First-principles data

1. hexagonal TaN (tantalum nitride) in P-62m, Au diffusion by exchange with a vacancy, on Ta's site, paired with a vacancy of Ta: PBEsol on r²SCAN geometries (remark: not checked against measurements; activation energies built on it missed their lab check) migration barrier (along [001]) 4.20 eV, upper bound on the migration barrier (in all three dimensions) 6.44 eV, top of the highest hop in which the guest moves (above the lowest guest-vacancy pair) 4.09 eV